Simulation summary

Compound & System & Method & Remark & Elastic constant C44 [GPa] & Elastic constant C55 [GPa] & Elastic constant C66 [GPa] \\
\hline
HfO₂ (Pca2₁) & coherently strained (001) film, +1% biaxial, single ferroelectric domain, 1-axis long, 3-axis parallel to the fluorite-referenced polarization & DFT (LDA) & not checked against measurements & 95 & 96 & 136 \\
polar orthorhombic (Pca21) ZrO2 with Ce on 12.5% of the cation sites, with the dopants filling adjacent cation planes in turn, normal to the polar phase's c axis & stress-free, Zr28Ce4O64 cell, single domain, axis 1 the long one and 3 along the polarization as counted from fluorite & DFT-r2SCAN & not checked against measurements & 80 & 70 & 105 \\
Gd,Ta-codoped polar orthorhombic HfO₂ (Pca2₁) with 12.5% Gd and 12.5% Ta on the cation sites & cell and ions relaxed to zero stress, single Hf₂₄Gd₄Ta₄O₆₄ SQS cell, single-domain state, 1 along the long axis, 3 along P measured from the fluorite phase & r²SCAN+rVV10 & not checked against measurements & 91 & 87 & 129 \\
polar o-HfO₂ with 6.25% of the cations replaced by Sn & cell and ions relaxed to zero stress, single Hf₃₀Sn₂O₆₄ SQS cell, single-domain state, 1 along the long axis, 3 along P measured from the fluorite phase & DFT-HSE06 & not checked against measurements & 98 & 80 & 130 \\
polar orthorhombic (Pca21) Hf₀.₅Zr₀.₅O₂ with Sr on 6.25% of the cation sites and compensating vacancies on 3.12% of the O sites & (001) layer strained biaxially by -2%, random alloy modelled by a single Hf₁₅Zr₁₅Sr₂O₆₂ SQS, no domain walls, long axis as 1 and polarization direction as 3, fluorite taken as the nonpolar reference & DFT-r2SCAN & not checked against measurements & 89 & 83 & 116 \\
Hf₀.₅Zr₀.₅O₂ (Pca2₁) & (011) layer strained biaxially by +1%, random alloy modelled by a single Hf₁₆Zr₁₆O₆₄ SQS, no domain walls, long axis as 1 and polarization direction as 3, fluorite taken as the nonpolar reference & DFT-PBEsol & not checked against measurements & 85 & 81 & 121 \\
Pca21-phase HfO₂ doped with 6.25% Gd and 6.25% Sc (cation-site basis) and containing 3.12% compensating O vacancies (O-site basis) & cell and ions relaxed to zero stress, single Hf₂₈Gd₂Sc₂O₆₂ SQS cell, single-domain state, 1 along the long axis, 3 along P measured from the fluorite phase & r²SCAN+rVV10 & not checked against measurements & 83 & 79 & 112 \\
polar orthorhombic (Pca21) Hf₀.₅Zr₀.₅O₂ with Lu on 6.25% of the cation sites and compensating vacancies on 1.56% of the O sites & cell and ions relaxed to zero stress, single Hf₁₅Zr₁₅Lu₂O₆₃ SQS cell, single-domain state, 1 along the long axis, 3 along P measured from the fluorite phase & r²SCAN+rVV10 & not checked against measurements & 87 & 84 & 120 \\
polar orthorhombic (Pca21) HfO₂ with Y on 12.5% of the cation sites and compensating vacancies on 3.12% of the O sites & cell and ions relaxed to zero stress, single Hf₂₈Y₄O₆₂ SQS cell, single-domain state, 1 along the long axis, 3 along P measured from the fluorite phase & r²SCAN+rVV10 & not checked against measurements & 80 & 61 & 106 \\
polar orthorhombic (Pca21) HfO₂ with Sr on 3.12% of the cation sites and compensating vacancies on 1.56% of the O sites & (111) layer strained biaxially by +1%, random alloy modelled by a single Hf₃₁SrO₆₃ SQS, no domain walls, long axis as 1 and polarization direction as 3, fluorite taken as the nonpolar reference & DFT-r2SCAN & not checked against measurements & 89 & 75 & 114 \\
polar orthorhombic (Pca21) HfO₂ with La on 6.25% of the cation sites and compensating vacancies on 1.56% of the O sites & (111) layer strained biaxially by 0%, random alloy modelled by a single Hf₃₀La₂O₆₃ SQS, no domain walls, long axis as 1 and polarization direction as 3, fluorite taken as the nonpolar reference & r²SCAN+rVV10 & not checked against measurements & 92 & 85 & 120 \\
polar orthorhombic (Pca21) ZrO₂ with Dy on 6.25% of the cation sites and compensating vacancies on 1.56% of the O sites & cell and ions relaxed to zero stress, single Zr₃₀Dy₂O₆₃ SQS cell, single-domain state, 1 along the long axis, 3 along P measured from the fluorite phase & DFT (LDA) & not checked against measurements & 80 & 80 & 114 \\
polar o-HfO₂ with 6.25% of the cations replaced by Sn & (001) layer strained biaxially by +2%, random alloy modelled by a single Hf₃₀Sn₂O₆₄ SQS, no domain walls, long axis as 1 and polarization direction as 3, fluorite taken as the nonpolar reference & DFT-r2SCAN & not checked against measurements & 89 & 53 & 102 \\
polar orthorhombic (Pca21) Hf0.5Zr0.5O2 with Y on 6.25% of the cation sites and compensating vacancies on 1.56% of the O sites & (001) film at +2% biaxial strain, one quasi-random Hf15Zr15Y2O63 cell, single domain, axis 1 the long one and 3 along the polarization as counted from fluorite & DFT (LDA) & not checked against measurements & 82 & 73 & 104 \\
Pca21-phase ZrO₂ doped with 3.12% Al and 3.12% Ga (cation-site basis) and containing 1.56% compensating O vacancies (O-site basis) & cell and ions relaxed to zero stress, single Zr₃₀AlGaO₆₃ SQS cell, single-domain state, 1 along the long axis, 3 along P measured from the fluorite phase & r²SCAN+rVV10 & not checked against measurements & 67 & 54 & 93 \\
polar orthorhombic (Pca21) ZrO₂ with Cd on 3.12% of the cation sites and compensating vacancies on 1.56% of the O sites & cell and ions relaxed to zero stress, single Zr₃₁CdO₆₃ SQS cell, single-domain state, 1 along the long axis, 3 along P measured from the fluorite phase & DFT-PBEsol & not checked against measurements & 76 & 77 & 109 \\